Computed values

[LAK on r2SCAN geometries] amorphous In-Ga oxide (In:Ga = 1:2), O atom (of a hydroxyl; neighbours Ga at 1.86 Å (which has 4 O), In at 2.26 Å (5 O); H at 0.986 Å; 0.99 Å from the defect) at interstitial H (charge -1; as a hydroxyl; nearest metals Ga at 2.4 Å, In at 2.7 Å, Ga at 2.8 Å, Ga at 3.1 Å and Ga at 3.2 Å) (remark: such values missed their lab check; a learned potential made the glass; metals trap two of the electrons, and in HSE06 such forms are almost never as stable as charge +1; includes a lasting rearrangement of the glass): electric quadrupole coupling constant C_Q of the O-17 nucleus = 6.27 MHz, EFG asymmetry parameter η = 0.75
[r2SCAN+rVV10] CuYP2Se6 monolayer with the CuInP2S6 prototype structure, homogeneous polarization reversal with the lattice held fixed, at the saddle point (remark: not checked against measurements): closest Y–Se contact around 6-coordinate Y = 2.84 angstrom, maximum Y–Se bond length for Y with coordination number 6 = 2.93 angstrom, closest Cu–Se contact around 6-coordinate Cu = 2.43 angstrom, maximum Cu–Se bond length for Cu with coordination number 6 = 3.35 angstrom
[ωB97M-V//ωB97X-D3(BJ)] the gas-phase ligand exchange NbBr5 + BCl3 → NbBr4Cl + BBrCl2 (remark: not checked against measurements): enthalpy of the singlet transition state for step 2 of 2 relative to the separated reactants at 298 K = 12.3 kJ/mol
[r2SCAN+rVV10//rev-vdW-DF2] elementary step (CH3)2NNH2* → CH3N(CH2)NH2* + H* on the Rh(111) surface precovered by 2.5 Me-amd nm⁻², 1.57 nm² cell, Me-amd: N,N'-dimethylacetamidinate (remark: the same calculation in rev-vdW-DF2 missed its lab check on clean surfaces' barriers; the slab's lower magnetic state isn't used; the clean surface's cell may differ in width): transition-state destabilisation relative to the clean surface, both energies referenced to the gas (positive = less stable) = 0.62 eV
[r2SCAN on HSE06 geometries] monoclinic ZrO2 (P21/c), La on Zr's site next to Ti on Zr's site, charge -2, spin 1/2, about C1 symmetry, nucleus: O with 3 Zr at 2.14 to 2.25 Å and 1 Ti at 2.17 Å, 2.17 Å from the atom with the most spin: ¹⁷O quadrupole coupling constant = -0.45 MHz, Voronoi spin population of the atom = 0.021 electrons
[r2SCAN on HSE06 geometries] α-aluminium oxide (R-3c), tantalum interstitial, charge +2, spin 1/2, about Ci symmetry, nucleus: O with 4 Al at 1.90 to 2.22 Å and 1 Ta at 2.08 Å, 2.08 Å from the atom with the most spin, mean of 2 alike (remark: this charge is never the stable one; in a test radical the isotropic part was over 25% off the all-electron value): isotropic ¹⁷O HFCC = -3.41 MHz, ¹⁷O dipolar hyperfine coupling T (A∥ = a_iso + 2T) = -5.08 MHz
[HSE06] ferroelectric orthorhombic hafnium dioxide, hafnium-site aluminum paired with hafnium-site aluminum, charge -1, spin 1/2, about C1 symmetry, nucleus: Al with 6 O at 1.86 to 2.03 Å, part of the defect, 1.86 Å from the atom with the most spin (remark: this charge is never the stable one; the electron may be partly the host's own; the isotropic part lacks core polarization): a_iso(²⁷Al) = -31.1 MHz, ²⁷Al anisotropic hyperfine constant b (A∥ = a + 2b) = 1.31 MHz
[RPBE//rev-vdW-DF2] reaction Ni(cyclo[CCHCHCHCH])* → Ni* + cyclo[CCHCHCHCH]* on Ni/Si-terminated NiSi(010) (axes b < a < c) (remark: the saddle has no imaginary mode on a rigid slab): barrier height from the adsorbed reactant to the transition state = 0.58 eV